Computed values

We ran rev-vdW-DF2 on the elementary step cyclo[C(CHCH)CCHCHCHCH]* + O* -> cyclo[C(CCH)CCHCHCHCH]* + OH* on the Ru(10-15) surface (remark: not checked against measurements) and found that its ΔE_rxn (species adsorbed separately) is 0.00 eV.